Within optB86b-vdW on r2SCAN geometries, potassium substituting for vanadium in hexagonal V$_{2}$AlC (vanadium aluminum carbide) (P6$_{3}$/mmc, #194) (remark: not checked against measurements) is found to have a K impurity formation energy, referenced to bulk K and bulk V of 7.20 eV.
Within HSE06 on r2SCAN geometries, As-substituted In$_{2}$O$_{3}$ (Ia-3, 3.12% of In atoms replaced, dopant density 9.5×10²⁰ cm⁻³) (r2SCAN cell dimensions of the dopant-free crystal, periodic neutral dopants on 6-coordinate sites with O ligands, local point group 1, spin-orbit effects excluded) (remark: not checked against measurements; another form is close in energy, and other methods may prefer it) is found to have a calculated As s gap-level centroid, E − E$_{VBM}$ of 1.52 eV, a calculated As s gap-state band bottom, measured from the valence-band maximum of 1.52 eV, a calculated top of the arsenic s level in the band gap relative to the valence band maximum of 1.52 eV, an As s gap-state filling of 100 % and an As share of the in-gap As s level of 27 %.